r²SCAN predicts that hexagonal La₂O₃ [P3̄m1, #164] has a high-frequency dielectric constant ε∞ of 4.45, a minimum optical phonon frequency at q = 0 of 102 cm-1, a frequency of the highest optical mode at the Γ point (LO–TO splitting included) of 558 cm-1 and a mean wavenumber of the polar vibrational modes of 195 cm-1. Experiment gives La2O3 (P-3m1) an electronic permittivity of 4 (from refractive index squared).